First-principles data

Q: What does r²SCAN on HSE06 geometries give for a Zn-on-Si substitution (Zn_Si) in 3C-SiC (3C polytype, charge -1, spin 1/2, about C3v symmetry, nucleus: Si with 4 C at 1.86 to 1.90 Å, 1.86 Å from the atom with the most spin, mean of 3 alike) (remark: the isotropic part lacks core polarization)?
A: The A_iso(²⁹Si) is 23.3 MHz and the ²⁹Si anisotropic hyperfine parameter b (with A∥ = a + 2b) is 0.50 MHz.

Q: What does HSE06 hybrid DFT give for Si on N's site next to Ti on Si's site in beta-Si3N4 in P63/m (charge 0, spin 1/2, on the N site with 3 Si at a mean 1.73 Å, about Cs symmetry, nucleus: Si with 3 N at 1.73 to 1.82 Å and 1 Ti at 2.32 Å, 2.32 Å from the atom with the most spin) (remark: the isotropic part lacks core polarization)?
A: The A_iso(²⁹Si) is 69.3 MHz and the ²⁹Si anisotropic hyperfine parameter b (with A∥ = a + 2b) is 2.85 MHz.